{"formula": "monoclinic HfO2", "case": "La_{Hf}, charge +1, spin 1, about C1 symmetry, nucleus: O with 2 Hf at 2.04 to 2.22 Å, 1 O at 2.29 Å and 1 La at 2.34 Å, with the most spin, mean of 2 alike", "xc": "PBEsol on HSE06 geometries", "remark": "a lower, rearranged state exists", "isotropic hyperfine parameter a for ¹⁷O [MHz]": -17.9, "¹⁷O anisotropic hfi parameter (A∥ − a)/2 [MHz]": -31.9, "oxygen-17 quadrupole coupling constant (QCC) [MHz]": -6.30, "integrated spin magnetization in the atom's Voronoi volume [electrons]": 0.407}
{"formula": "rutile TiO2", "sg": "P42/mnm, tetragonal", "case": "F_{O}, charge 0, spin 1/2, about Cs symmetry, nucleus: O with 3 Ti at 1.88 to 2.02 Å, 2.02 Å from the atom with the most spin", "xc": "DD-PBE0 on HSE06 geometries", "isotropic hyperfine parameter a for ¹⁷O [MHz]": 6.68, "¹⁷O anisotropic hfi parameter (A∥ − a)/2 [MHz]": -3.21, "integrated spin magnetization in the atom's Voronoi volume [electrons]": 0.015}
{"formula": "α-quartz SiO2", "sg": "P3221, trigonal", "case": "B_{i}, charge +2, spin 1/2, about C1 symmetry, nucleus: O with 1 B at 1.48 Å and 2 Si at 1.77 to 1.79 Å, 1.48 Å from the atom with the most spin", "xc": "DD-PBE0 on HSE06 geometries", "remark": "this charge is never the stable one", "isotropic hyperfine parameter a for ¹⁷O [MHz]": -62.6, "¹⁷O anisotropic hfi parameter (A∥ − a)/2 [MHz]": -4.72, "oxygen-17 quadrupole coupling constant (QCC) [MHz]": 6.75, "integrated spin magnetization in the atom's Voronoi volume [electrons]": 0.036}
{"formula": "HfSiO4", "sg": "I41/amd", "case": "Si on Hf's site, charge +2, spin 1, about C1 symmetry, nucleus: O with 1 Si at 1.72 Å and 1 Hf at 2.38 Å, with the most spin", "xc": "HSE06 hybrid DFT", "remark": "a lower, rearranged state exists", "isotropic hyperfine parameter a for ¹⁷O [MHz]": -23.0, "¹⁷O anisotropic hfi parameter (A∥ − a)/2 [MHz]": -64.7, "oxygen-17 quadrupole coupling constant (QCC) [MHz]": -14.1, "asymmetry of the EFG tensor": 0.37, "integrated spin magnetization in the atom's Voronoi volume [electrons]": 0.872, "integrated s spin density inside the atomic PAW sphere [electrons]": 0.012}
{"formula": "MgO", "case": "H_{i}–H_{i} pair, charge +1, spin 1/2, about D2h symmetry, nucleus: O with 1 H at 1.11 Å and 4 Mg at 2.02 to 2.14 Å, with the most spin, mean of 2 alike", "xc": "PBEsol on HSE06 geometries", "remark": "this charge is never the stable one", "isotropic hyperfine parameter a for ¹⁷O [MHz]": -179, "¹⁷O anisotropic hfi parameter (A∥ − a)/2 [MHz]": -35.4, "oxygen-17 quadrupole coupling constant (QCC) [MHz]": -4.98, "integrated spin magnetization in the atom's Voronoi volume [electrons]": 0.205}
{"formula": "α-Al2O3", "sg": "R-3c", "case": "Si on Al's site next to a vacancy of Al, charge 0, spin 1, about C1 symmetry, nucleus: O with 4 Al at 1.85 to 2.08 Å, 2.3 Å from the atom with the most spin, mean of 2 alike", "xc": "r²SCAN on HSE06 geometries", "remark": "in a test radical the isotropic part was over 25% off the all-electron value", "isotropic hyperfine parameter a for ¹⁷O [MHz]": -17.9, "¹⁷O anisotropic hfi parameter (A∥ − a)/2 [MHz]": -11.9}
{"formula": "monoclinic ZrO2", "case": "Cu_{Zr}, charge 0, spin 1/2, about C1 symmetry, nucleus: O with 3 Zr at 2.08 to 2.18 Å and 1 O at 2.38 Å, 2.38 Å from the atom with the most spin", "xc": "DD-PBE0 on HSE06 geometries", "isotropic hyperfine parameter a for ¹⁷O [MHz]": -32.0, "¹⁷O anisotropic hfi parameter (A∥ − a)/2 [MHz]": -30.0, "oxygen-17 quadrupole coupling constant (QCC) [MHz]": -2.43, "integrated spin magnetization in the atom's Voronoi volume [electrons]": 0.178}
{"formula": "ZnGaInO4", "sg": "P2/m, monoclinic", "case": "v_{Ga}–H_{i} pair, Ga and Zn ordered in rows, charge -1, spin 1/2, about C1 symmetry, nucleus: O with 2 Ga at 1.89 to 2.18 Å and 2 Zn at 1.98 to 1.99 Å, 2.55 Å from the atom with the most spin", "xc": "PBEsol on HSE06 geometries", "remark": "this charge is never the stable one", "isotropic hyperfine parameter a for ¹⁷O [MHz]": -11.9, "¹⁷O anisotropic hfi parameter (A∥ − a)/2 [MHz]": -12.7, "integrated spin magnetization in the atom's Voronoi volume [electrons]": 0.077}
{"formula": "ZnO", "case": "C_{O}, charge 0, spin 1, about C1 symmetry, nucleus: O with 4 Zn at 1.98 to 2.01 Å, 3.15 Å from the atom with the most spin", "xc": "r²SCAN on HSE06 geometries", "remark": "in a test radical the isotropic part was over 25% off the all-electron value", "isotropic hyperfine parameter a for ¹⁷O [MHz]": -13.4, "¹⁷O anisotropic hfi parameter (A∥ − a)/2 [MHz]": -4.35}
{"formula": "beta-Ga2O3", "case": "Si_{Ga}–O_{i} pair, charge 0, spin 1/2, on the Ga site with 4 O at a mean 1.84 Å, about C1 symmetry, nucleus: O with 1 Si at 1.70 Å, part of the defect and with the most spin", "xc": "HSE06 hybrid DFT", "remark": "this charge is never the stable one", "isotropic hyperfine parameter a for ¹⁷O [MHz]": -40.5, "¹⁷O anisotropic hfi parameter (A∥ − a)/2 [MHz]": -113, "oxygen-17 quadrupole coupling constant (QCC) [MHz]": -9.21, "asymmetry of the EFG tensor": 0.56, "integrated spin magnetization in the atom's Voronoi volume [electrons]": 0.662, "integrated s spin density inside the atomic PAW sphere [electrons]": 0.010}
{"formula": "hexagonal La2O3", "sg": "P-3m1, trigonal", "case": "H_{i}–H_{i} pair, charge -1, spin 1/2, about C2 symmetry, nucleus: O with 4 La at 2.35 to 2.47 Å and 1 H at 2.46 Å, 2.46 Å from the atom with the most spin, mean of 2 alike", "xc": "r²SCAN on HSE06 geometries", "remark": "this charge is never the stable one; in a test radical the isotropic part was over 25% off the all-electron value", "isotropic hyperfine parameter a for ¹⁷O [MHz]": -14.9, "¹⁷O anisotropic hfi parameter (A∥ − a)/2 [MHz]": -10.4}
{"formula": "HfZrO4", "sg": "Pc", "case": "vacancy of O next to a vacancy of O, polar orthorhombic phase, Hf and Zr in alternate (001) planes, charge -1, spin 1/2, on the O site with 2 Hf and 2 Zr at a mean 2.19 Å and the O site with 2 Hf and 2 Zr at a mean 2.19 Å, about C1 symmetry, nucleus: O with 2 Zr at 2.02 to 2.19 Å and 1 Hf at 2.09 Å, 3.6 Å from the atom with the most spin", "xc": "DD-PBE0 on HSE06 geometries", "remark": "this charge is never the stable one", "isotropic hyperfine parameter a for ¹⁷O [MHz]": -8.31, "¹⁷O anisotropic hfi parameter (A∥ − a)/2 [MHz]": -1.70, "oxygen-17 quadrupole coupling constant (QCC) [MHz]": 1.63, "integrated spin magnetization in the atom's Voronoi volume [electrons]": 0.026}